tetragonal MoSi2(001) with a cubic YZn(100) overlayer by r2SCAN+rVV10 -> work of separation 3.61 J/m², shortest distance across 2.76 Å, contact potential -1.44 eV
cubic K2SnCl6(111) with a tetragonal NbP(101) overlayer, coincidence cell 3 by r2SCAN+rVV10 (remark: this method failed a lab check: work of separation) -> work of separation 1.60 J/m²
tetragonal BaTiO3(110) with a tetragonal MgAs4(100) overlayer by r2SCAN+rVV10 -> work of separation 0.779 J/m², shortest distance across 1.86 Å, interface dipole 0.860 eV
Nb2O5(100) covered by Ag(111) by r2SCAN+rVV10 (remark: this method failed a lab check: a work of adhesion's change between two substrates) -> work of separation 0.660 J/m², work of adhesion (at most twice the metal's surface energy) 0.657 J/m², contact angle 118 degrees
tetragonal Sr2TiO4(001) with a hexagonal SrP(10-10) overlayer by r2SCAN+rVV10 -> work of separation 0.841 J/m², shortest distance across 2.55 Å, interface dipole 1.24 eV
cubic SrO(100) with a ferroelectric orthorhombic ZrO2(100) overlayer by r2SCAN+rVV10 with HSE06 band edges -> valence offset (film less substrate) -0.887 eV, conduction offset (film less substrate) -0.161 eV
Ge5Te4Se (No. 139) by r2SCAN+rVV10 -> volume 25.4 Å³ per atom
Cr(110) on SiO2(001) (α-cristobalite structure) by r2SCAN+rVV10 with HSE06 band edges -> electron barrier 3.08 eV [experiment: Cr on SiO2 (amorphous): Schottky barrier for electrons = 3.28 eV (film, SiO2 electron affinity taken as 0.9 eV, C-V)]
interface between VSi2 and InAlP2(001) by r2SCAN with HSE06 band edges (remark: this method failed a lab check: a barrier's change between two contacts on one III–V crystal; this method failed a lab check: a barrier's change between two nitrides or other such compounds on Si or Ge) -> electron barrier 1.23 eV, hole barrier 1.00 eV
orthorhombic PdGe(011) with a trigonal Sb2Te(0001) overlayer by r2SCAN+rVV10 -> work of separation 0.771 J/m², shortest distance across 2.72 Å, contact potential -0.562 eV
tetragonal PbTiO3(100) with an orthorhombic AgCu2PS4(010) overlayer by r2SCAN+rVV10 -> work of separation 0.555 J/m², shortest distance across 1.97 Å, interface dipole 0.394 eV
trigonal Si3N4(10-10) with a hexagonal Zn(0001) overlayer by r2SCAN+rVV10 -> shortest distance across 1.93 Å, interface dipole -0.155 eV
Pnnm OsAs2(010) on R3m Sb2TeSe2(0001) by r2SCAN+rVV10 -> work of separation 0.439 J/m², shortest distance across 2.67 Å
tetragonal zirconia-type ZrO2(101) covered by Ni(001) by r2SCAN+rVV10 with HSE06 band edges -> electron barrier 1.81 eV [experiment: Ni on ZrO2: Schottky barrier for electrons = 3.2 eV (ALD film on (100) Si, internal photoemission)]
cubic CoGa(110)/cubic La2O3(110) stack by r2SCAN+rVV10 with HSE06 band edges (remark: this method failed a lab check: a barrier's change between two metals on one substrate) -> electron barrier 2.33 eV, hole barrier 2.58 eV
Fe4ZrSi2 (No. 58) by r²SCAN -> formation energy -0.41 eV per atom